DFT results

According to optB88-vdW//rev-vdW-DF2, CH3CH(CH3)OH* → CH3C(CH3)OH* + H* on Mo(110) already carrying 10.7 × 10¹⁴ F adatoms/cm² (1.12 nm² cell) (remark: the same calculation in rev-vdW-DF2 missed its lab check on clean surfaces' barriers; the layer has a lower arrangement that the search missed; the barrier may be too high, as the path starts above the reactants' lowest state; the barrier may be too low, as DFT didn't follow the whole path; any barrier to entering the layer is left out) has a transition-state energy referenced to the vapour-phase reactant of 0.05 eV.

At the rev-vdW-DF2 level, CH3CH2OH* → CH3CH2O* + H* on Ru(0001) already carrying 9.8 × 10¹⁴ O adatoms/cm² (1.02 nm² cell) (remark: this method missed its lab check on clean surfaces' barriers; any barrier to entering the layer is left out) shows a transition-state energy referenced to the vapour-phase reactant of 0.04 eV.